DFT results

HSE06 run on CdZn3Se4 [P-4m2], -1.5% biaxial strain in the (110) plane finished: strain normal to the (110) plane = 1.807 %
r²SCAN run on Ti-W-Cu compound TiWCu [No. 129], biaxial ε∥ = +1.2%, (110) plane finished: strain normal to the (110) plane = -0.940 %
r²SCAN run on hafnium silicide Hf3Si2 [No. 127], biaxial ε∥ = -2%, (110) plane finished: strain normal to the (110) plane = 1.392 %
r²SCAN run on B2NP [No. 115], biaxial ε∥ = +2.4%, (110) plane finished: strain normal to the (110) plane = -1.012 %